Computed values

Crystal & Space group & Case & Theory & Remark & Result \\
\hline
hydrogen-passivated germanium (001) surface with 2×1 periodicity & - & reaction GeH3SiH3(g) + H* → GeH3* + SiH4(g) (exchange with a surface group; the molecule's Ge atom gives one of its own H atoms to the leaving group, and takes the surface's) at a surface Ge atom, surface supercell of 2.56 nm² & ωB97M-V//r2SCAN+rVV10 with a CCSD(T) cluster correction & not checked against measurements & adsorption energy before reaction (negative if bound) -0.51 eV; E_rxn (separated products vs. separated reactants) -0.46 eV; energy of the adsorbed products relative to the separated reactants, before desorption -0.76 eV; energy required to desorb the gaseous product 0.30 eV \\
Ta(CH₃)₃Cl₂ adsorbed on the Si-terminated TaSi₂(10-12) surface pre-covered by 7.9 Cl nm⁻² & - & A = 1.53 nm² & r2SCAN+rVV10//rev-vdW-DF2 & the same calculation in rev-vdW-DF2 missed its lab check on clean surfaces; the surface itself rearranges; the layer rearranges into a lower form than its reference; may include a further rebuilding of the surface & E_ad (negative = bound) -0.46 eV \\
amorphous In-Ga mixed oxide with a molar In-to-Ga ratio of 2:1 & - & In atom (with a share of the trapped electrons; neighbours O at 2.16, 2.25, 2.25 and 2.27 Å; nearest metal In at 2.86 Å; 1.89 Å from the defect) at an O vacancy holding one H (charge -1; as H on metal; the missing O was bonded to 3 In and 1 Ga; nearest metals In at 1.9 Å, Ga at 2.1 Å, In at 2.1 Å, In at 2.6 Å and In at 3.3 Å) & DFT (r2SCAN) & not checked against measurements; a learned potential made the glass; the structure isn't a minimum in HSE06; it may ionize in a larger cell; metals trap two of the electrons, and in HSE06 such forms are almost never as stable as charge +1; without the cell's charged background, about 0.2 eV higher per unit of positive charge; with the core hole its sign may differ & initial-state contribution to the In 1s binding energy shift from the average over In atoms in the defect-free film 0.43 eV; initial-state chemical shift of the In 1s XPS binding energy from the same atom's defect-free value -0.06 eV \\
an extra Rh atom in amorphous sp²-bonded BN & - & Fermi level at mid-gap & HSE06 on r2SCAN geometries & not checked against measurements; the glass is a bond-switching model; no lower charge was tried; the guest binds to a flaw of the glass in some cells & lowest-energy charge state 0.00 e \\
monoanion/dianion couple of [NiCl₄(H₂O)₂] in water & - & - & ωB97M-V/SMD//B3LYP-D4 with no outer waters and a literature proton hydration energy & this method missed its lab check; the method's mean absolute error on like measurements is 0.49 V; a species may have a lower form & E° vs SHE 1.97 V \\
amorphous In-Ga-Zn oxide (In:Ga:Zn = 2:3:1) & - & O atom (bonded to 3 In and 1 Ga; 2.55 Å from the defect) at an O vacancy holding one H (charge +1; as H on metal; the missing O was bonded to 3 In and 1 Ga; nearest metals In at 2.3 Å, In at 2.4 Å, Ga at 2.4 Å, In at 2.5 Å and Ga at 2.8 Å) & DFT (r2SCAN) & not checked against measurements; a learned potential made the glass; without the cell's charged background, about 0.2 eV higher per unit of positive charge; with the core hole its sign may differ & initial-state contribution to the O 1s binding energy shift from the average over O atoms in the defect-free film 0.13 eV; initial-state chemical shift of the O 1s XPS binding energy from the same atom's defect-free value 0.20 eV \\
additional Br atom in a-Ti₄₂Si₈N₅₀ & - & one supercell, lowest-energy site, Ti at 2.50, 2.60, 2.71, 2.84 and 3.12 Å, without ZPE & RPBE on rescaled r2SCAN geometries & not checked against measurements; a site's energy may be too low, if the glass itself settled; a most stable site has a host atom moved to another place, and a lower one may have been missed; a learned potential made the glass & ΔE_sol per atom from Br₂(g) at the lowest-energy site -0.64 eV \\
cleavage of CH₃CH₂I* into C₂H₅* and I* on the (0001) face of ruthenium predosed with 3.1 Me-amd per square nanometre & - & 1.59 nm² cell, Me-amd: N,N'-dimethylacetamidinate & harmonic transition-state theory on r2SCAN+rVV10//rev-vdW-DF2 & the same calculation in rev-vdW-DF2 missed its lab check on clean surfaces' barriers; any barrier to entering the layer is left out & common logarithm of the reaction probability per surface collision from the gas phase at 300 °C, layer blocking not included 0.0 \\
In at the Σ13 (431)[-111] symmetric tilt grain boundary in bcc Mo & - & one solute atom per 1.01 nm² & RPBE & only its sign in r2SCAN was checked against measurements & Δ(2γ_int) per solute atom in the Rice-Wang model, solute in the as-cleaved position (negative = embrittling) -1.41 eV \\
carbon interstitial near the interface of nitrided SiO₂ on polar 4H-SiC surfaces & - & 2.2 Å into the amorphous SiO2 from interface 2, the C face, (000-1), of 4H-SiC against nitrided SiO2, bonded to 1 O + 1 Si at charge +2, bonded to 1 O + 2 Si at charge -2 & HISS & one site in one model; includes a wider rearrangement of the stack; not converged with the cell's size; the same calculation in HSE06 missed its lab check & effective correlation energy U for defect charge q = +1 -1.22 eV \\
(0001)-oriented α-Al₂O₃ with its surface hydroxylated to 15.3 bridging OH per nm² & - & Cl atom (in Cl5Ga2; bonded to Ga; accepting an H bond from O; Cl-Ga 2.20 Å; one of 2 alike) of the adsorbed product of the step O-H* + Ga2Cl6 → O-Ga2Cl5* + HCl, adsorption density 0.73 nm⁻² & r2SCAN on r2SCAN+rVV10 geometries & the product may have lower forms & Bader charge on Cl in the ground state -0.61 e; Bader charge of Cl with the core hole (hole charge included) 0.10 e; increase in the adsorbate's Bader electron population with the core hole (an overestimate of the charge transfer) 0.17 \\
Rh(CH₂CHCH₂)₃* → Rh(CH₂CHCH₂)₂(CH₂CHCH)* + H* on Rh(111) precovered with 7.6 CO/nm² & - & A = 1.57 nm² & rev-vdW-DF2 & this method missed its lab check on clean surfaces' barriers; any barrier to entering the layer is left out & apparent activation energy relative to the gas-phase reactant -1.49 eV \\
amorphous SiO2 of ordinary density, built by bond switching & - & one Xe atom & r2SCAN+rVV10 & not checked against measurements; the glass is a bond-switching model & overall permeation barrier along the optimal minimum-energy path (MEP) through the glass, referenced to the isolated gas species (5-cell median) 2.48 eV; activation energy for permeation with ZPE correction (peak of the most favourable route through the glass, measured from the free gas, median across 5 cells) 2.49 eV; median percolation barrier for diffusion through 5 glass cells, each measured from its deepest site 2.65 eV; activation energy for diffusion with ZPE correction (peak of the most favourable route through the glass, measured from the lowest-energy site, median across 5 cells) 2.67 eV \\
monoclinic HfO2 & P21/c & Ba on Hf's site next to S on O's site, charge -1, spin 1/2, on the O site with 3 Hf at a mean 2.08 Å, about C1 symmetry, nucleus: Hf with 7 O at 2.05 to 2.24 Å and 1 S at 2.71 Å, 2.71 Å from the atom with the most spin & PBEsol on HSE06 geometries & this charge is never the stable one; the isotropic part lacks core polarization & ¹⁷⁷Hf Fermi contact hyperfine interaction -9.52 MHz; ¹⁷⁷Hf anisotropic hyperfine parameter b (A∥ = a + 2b) 0.25 MHz \\
wurtzite AlN with 8.33% Mg and 8.33% Hf on the cation sublattice & - & (0001) film, +2% biaxial strain, one Al₄₀Mg₄Hf₄N₄₈ SQS, lowest-barrier unconstrained switching path found, 48 f.u. & DFT (r2SCAN) & not checked against measurements & ferroelectric switching barrier 68.7 meV per formula unit \\
H_i close to the Si(001)–HfO₂ boundary & - & 0.1 Å into the amorphous HfO2 from interface 2, the lower (001) face of Si against HfO2, bonded to 1 O at charge +1, bonded to 1 H at charge -1, Fermi level at the VBM of Si, against H2 molecules & HISS & one site in one model; the defect moves or rebonds away from this site; its depth differs with its charge; not checked against measurements & formation energy (q = -1) 1.60 eV \\